First-principles data

compound & space group & case & measured & theory & remark & result \\
\hline
LaAg3AuSi2 & Amm2 & - & - & DFT-PBEsol & - & density 9.229 g/cm³; mean distance to the nearest neighbour 2.585 Å; lattice constant a 4.241 Å; lattice constant b 4.284 Å; lattice constant c 14.18 Å; mean distance from the Au site to its 2 nearest neighbours 2.493 Å \\
PbZn4SSe4 & R3m & - & - & DFT (r2SCAN) & - & density 6.756 g/cm³; mean distance to the nearest neighbour 2.672 Å; lattice constant a 3.817 Å; lattice constant c 47.72 Å; mean distance from the Zn site to its 6 nearest neighbours 2.651 Å \\
NaCaInF6 & P3 & - & - & hybrid DFT (HSE06) & - & density 4.574 g/cm³; mean distance to the nearest neighbour 2.257 Å; lattice constant a 5.929 Å; lattice constant c 3.481 Å; mean distance from the In site to its 9 nearest neighbours 2.260 Å \\
Hf4CuAl & P4/mmm & - & - & DFT (r2SCAN) & - & density 11.55 g/cm³; mean distance to the nearest neighbour 2.889 Å; lattice constant a 3.188 Å; lattice constant c 11.38 Å; mean distance from the Hf site to its 12 nearest neighbours 3.047 Å \\
Nb2CoRu3 & Cmmm & - & - & DFT (r2SCAN) & - & density 10.55 g/cm³; mean distance to the nearest neighbour 2.636 Å; lattice constant a 3.854 Å; lattice constant b 11.99 Å; lattice constant c 3.734 Å; mean distance from the Ru site to its 12 nearest neighbours 2.733 Å \\
C6H9AlF3NO & P21/c & - & - & r²SCAN+D3(BJ) & - & density 1.602 g/cm³; mean distance to the nearest neighbour 1.206 Å; lattice constant b 7.499 Å; mean distance from the Al site to its 4 nearest neighbours 1.761 Å \\
Co2C & P-31m & - & Co2C (Pnnm): density = 7.76 g/cm³ & DFT (r2SCAN) & - & density 8.082 g/cm³; mean distance to the nearest neighbour 1.881 Å; lattice constant a 4.649 Å; lattice constant c 4.277 Å; mean distance from the C site to its 6 nearest neighbours 1.887 Å \\
RuF2Cl2 & Cmmm & - & - & rVV10 & not the ground state & density 3.894 g/cm³; mean distance to the nearest neighbour 2.092 Å; lattice constant a 6.892 Å; lattice constant b 7.303 Å; lattice constant c 3.558 Å; mean distance from the Cl site to its 2 nearest neighbours 2.396 Å \\
VCd3 & Pm-3m & -1.5% uniaxial strain along [110] & - & DFT (r2SCAN) & not the ground state & density 8.199 g/cm³; mean distance to the nearest neighbour 2.988 Å; shortest distance from V to its first shell of neighbours 2.988 Å; longest distance from V to its first shell of neighbours 3.040 Å; mean transverse strain 0.527 % \\
W2MnPtNi2 & P4mm & - & - & DFT (r2SCAN) & not the ground state & density 14.93 g/cm³; mean distance to the nearest neighbour 2.639 Å; lattice constant a 2.684 Å; lattice constant c 11.35 Å; mean distance from the Mn site to its 12 nearest neighbours 2.739 Å \\
Zr3NbMg2C2 & P-3m1 & P3m1 order with 0% unlike pairs & - & DFT (r2SCAN) & - & density 4.944 g/cm³; mean distance to the nearest neighbour 2.507 Å; lattice constant a 3.304 Å; lattice constant c 31.20 Å \\
GeTe2 & P6_3mc & - & - & r²SCAN+rVV10 & - & density 6.650 g/cm³; mean distance to the nearest neighbour 2.860 Å; lattice constant a 4.051 Å; lattice constant c 11.52 Å; mean distance from the Ge site to its 6 nearest neighbours 2.870 Å \\
LuAgO2 & P6_3/mmc & - & - & DFT-PBEsol & - & density 8.482 g/cm³; mean distance to the nearest neighbour 2.086 Å; lattice constant a 3.398 Å; lattice constant c 12.33 Å; mean distance from the Ag site to its 2 nearest neighbours 2.041 Å \\
HgCd6S3Se4 & R3m & - & - & DFT (r2SCAN) & - & density 6.939 g/cm³; mean distance to the nearest neighbour 2.786 Å; lattice constant a 3.961 Å; lattice constant c 68.03 Å; mean distance from the Hg site to its 6 nearest neighbours 2.828 Å \\
C20H14P2O2 & P-1 & - & - & rVV10 & - & density 1.496 g/cm³; mean distance to the nearest neighbour 1.181 Å; lattice constant a 7.548 Å; lattice constant b 8.968 Å; lattice constant c 12.69 Å; mean distance from the P site to its 2 nearest neighbours 1.756 Å \\
AgZnCdTlS4 & Aem2 & - & - & hybrid DFT (HSE06) & - & density 5.330 g/cm³; mean distance to the nearest neighbour 2.452 Å; lattice constant a 8.211 Å; lattice constant b 8.165 Å; lattice constant c 11.49 Å \\
TiPtNiHg & I-4m2 & - & - & DFT (r2SCAN) & - & density 13.68 g/cm³; mean distance to the nearest neighbour 2.764 Å; lattice constant a 3.993 Å; lattice constant c 7.647 Å; mean distance from the Hg site to its 12 nearest neighbours 2.784 Å \\
C14H10Br4FeS9 & P-1 & under an applied pressure of 4 GPa & - & rVV10 & - & density 2.757 g/cm³; mean distance to the nearest neighbour 1.474 Å; shortest distance from Fe to its first shell of neighbours 2.321 Å; longest distance from Fe to its first shell of neighbours 2.345 Å; change in volume -14.94 % \\
K2HgF6 & Fm-3m & - & - & DFT (r2SCAN) & - & density 4.528 g/cm³; mean distance to the nearest neighbour 2.278 Å; lattice constant a 8.321 Å; mean distance from the K site to its 12 nearest neighbours 2.942 Å \\
NaAgIn2Se4 & Fmm2 & - & - & DFT-PBEsol & - & density 4.911 g/cm³; mean distance to the nearest neighbour 2.632 Å \\
CaMnF6 & Fm-3m & - & CaMnF6 (LiSbF6 type, R-3): density = 3.07 g/cm³ (powder, X-ray density) & DFT (r2SCAN) & - & density 2.606 g/cm³; mean distance to the nearest neighbour 1.862 Å; lattice constant a 8.107 Å; mean distance from the Mn site to its 6 nearest neighbours 1.807 Å \\
Sc5Pt4Sn & P4/mmm & - & - & DFT (r2SCAN) & - & density 9.888 g/cm³; mean distance to the nearest neighbour 2.876 Å; lattice constant a 3.270 Å; lattice constant c 17.66 Å; mean distance from the Sn site to its 8 nearest neighbours 3.193 Å \\
Sc4FeZn & P4/mmm & - & - & DFT-PBEsol & - & density 4.388 g/cm³; mean distance to the nearest neighbour 2.739 Å; lattice constant a 3.163 Å; lattice constant c 11.39 Å; mean distance from the Sc site to its first shell of neighbours 3.088 Å \\
TaW6Ti & P4/mmm & - & - & DFT (r2SCAN) & - & density 17.25 g/cm³; mean distance to the nearest neighbour 2.748 Å; lattice constant a 4.490 Å; lattice constant c 6.360 Å; mean distance from the Ti site to its 8 nearest neighbours 2.746 Å \\
AuBi & P6_3/mmc & - & - & DFT (r2SCAN) & - & density 13.14 g/cm³; mean distance to the nearest neighbour 2.899 Å; lattice constant a 4.602 Å; lattice constant c 5.593 Å; mean distance from the Bi site to its 6 nearest neighbours 3.002 Å \\
SrAuBi & I4_1md & - & - & DFT (r2SCAN) & - & density 8.816 g/cm³; mean distance to the nearest neighbour 3.031 Å; lattice constant a 4.682 Å; lattice constant c 16.96 Å; shortest distance from Au to another atom 2.762 Å \\
Au4InGaAl2S8 & Amm2 & - & - & hybrid DFT (HSE06) & - & density 6.131 g/cm³; mean distance to the nearest neighbour 2.336 Å; lattice constant a 7.678 Å; lattice constant b 7.663 Å; lattice constant c 11.81 Å; mean distance from the Au site to its 4 nearest neighbours 2.520 Å \\
Pt5TiGe3 & Amm2 & - & - & DFT (r2SCAN) & - & density 14.31 g/cm³; mean distance to the nearest neighbour 2.554 Å; lattice constant a 3.381 Å; lattice constant b 12.34 Å; lattice constant c 6.904 Å; mean distance from the Ti site to its 12 nearest neighbours 2.797 Å \\
Ga6AlN3As4 & R3m & - & - & DFT-PBEsol & - & density 5.890 g/cm³; mean distance to the nearest neighbour 2.420 Å; lattice constant a 3.063 Å; lattice constant c 81.93 Å; mean distance from the Ga site to its first shell of neighbours 2.595 Å \\
AlTa2Nb4 & C2/m & - & - & DFT (r2SCAN) & - & density 10.17 g/cm³; mean distance to the nearest neighbour 2.805 Å; lattice constant a 10.22 Å; lattice constant b 3.431 Å; lattice constant c 7.225 Å; β of the conventional cell 101.3 ° \\
Ag2CoAu9 & C2/m & - & - & DFT-PBEsol & - & density 17.20 g/cm³; mean distance to the nearest neighbour 2.812 Å; lattice constant a 13.93 Å; lattice constant b 5.738 Å; lattice constant c 4.943 Å; β of the conventional cell 90.06 ° \\
Ta5V3 & P4/mmm & - & - & DFT (r2SCAN) & - & density 13.42 g/cm³; mean distance to the nearest neighbour 2.732 Å; lattice constant a 3.187 Å; lattice constant c 12.88 Å; mean distance from the V site to its 8 nearest neighbours 2.737 Å \\